DFT results

| Formula | Symmetry | Case | Theory | Remark | Result |
|---|---|---|---|---|---|
| monoclinic Sn<sub>4</sub>S<sub>5</sub>Se<sub>2</sub>Te | Cm, No. 8 | - | PET-MAD-S 1.6 (machine-learned potential) | without LO-TO splitting | highest phonon wavenumber at q = 0 (without LO–TO splitting) 308 cm⁻¹ |
| orthorhombic ordered Ge<sub>0.5</sub>Sn<sub>0.5</sub>O<sub>2</sub> | Pmn2<sub>1</sub>, No. 31 | - | WC | - | calculated E<sub>gap</sub> 0.96 eV |
| rhombohedral AlInO<sub>3</sub> | R32, No. 155 | - | PW91 | - | electron effective mass 0.27 mₑ |
| tetragonal Ga<sub>2</sub>NiO<sub>4</sub> | I4/mmm, No. 139 | - | DFT (r2SCAN) | - | heat of formation -1.03 eV per atom |
| orthorhombic VHf<sub>3</sub>CN<sub>3</sub> | Amm2, No. 38 | spin-unpolarized | WC | doubtful: it includes the strain energy of another functional's geometry | energy relative to the ferromagnetically initialized configuration 7.93 meV per V atom |
| Bi3Se4Br | C2/m | -0.8% uniaxial strain along [010] | DFT (PBEsol) | - | strain energy 0.364 meV atom⁻¹; applied uniaxial stress (σ > 0 for tension) -0.505 GPa |
| CoNi4Si10 | I4/mmm | - | PET-OMat-S (machine-learned potential) | - | lowest q = 0 optical phonon frequency ν<sub>opt</sub> (minus sign if imaginary) 80.93 cm⁻¹ |
| InAlS3 | R32 | - | MACE-MPA-0+D3(BJ) (machine-learned potential) | - | lowest q = 0 optical phonon frequency ν<sub>opt</sub> (minus sign if imaginary) 82.86 cm⁻¹ |
| ordered W<sub>0.5</sub>Mo<sub>0.5</sub>Te<sub>2</sub> | - | freestanding sheet | DFT (PBE) | - | EA 3.73 eV |
| cubic ZnNi<sub>5</sub>O<sub>8</sub> | F-43m, No. 216 | - | PBE+U | - | unit-cell edge length a 8.299 Å |
| Sn4SiGe3 | P3m1 | -1.5% biaxial strain in the (0001) plane | DFT (PBEsol) | - | (0001) out-of-plane strain 0.716 % |
| In4TeSeS2 | P3m1 | - | MACE-MPA-0+D3(BJ) (machine-learned potential) | - | lowest q = 0 optical phonon frequency ν<sub>opt</sub> (minus sign if imaginary) 17.81 cm⁻¹ |
| ordered AlTe<sub>0.5</sub>Se<sub>0.5</sub> | - | freestanding sheet | CHGNet 0.3.0+D3(BJ) (machine-learned potential) | without LO-TO splitting | highest phonon wavenumber at q = 0 (without LO–TO splitting) 403 cm⁻¹ |
| hexagonal B<sub>3</sub>V<sub>3</sub>N<sub>8</sub> | P-6, No. 174 | - | DFT (PBE) | doubtful: it includes the strain energy of another functional's geometry | heat of formation -0.50 eV per atom |
| SbI<sub>3</sub> | - | freestanding sheet, isotropic in-plane strain of -0.8% | DFT (PBEsol) | - | lowest q = 0 optical phonon frequency ν<sub>opt</sub> (minus sign if imaginary) 28.73 cm⁻¹ |
| monoclinic Ti<sub>3</sub>SiO<sub>8</sub> | P2/m, No. 10 | under biaxial strain of -3.6% in the (001) plane, other dimensions fixed | GFN1-xTB (tight binding) | - | harmonic mean of the directional hole effective masses 0.962 mₑ; strain energy 32.62 meV atom⁻¹; average in-plane normal stress (+ tensile, − compressive) -17.04 GPa |